Computed values

wurtzite aluminium nitride, Y atom occupying an Al lattice site complexed with an O atom occupying a N lattice site, net charge -1, C1 with pseudo-Cs symmetry | PBEsol at r2SCAN's lattice | mean distance from O to 2 Al neighbours (for the defect's O): 1.774 Å
alpha-aluminum(III) oxide [R3̄c], interstitial O complexed with a Hf atom occupying an Al lattice site, C1-symmetric defect with net charge -1 | RPBE at r2SCAN's lattice | mean distance from O to 2 Al neighbours (for the defect's O, 80-site cell, one k-point): 1.911 Å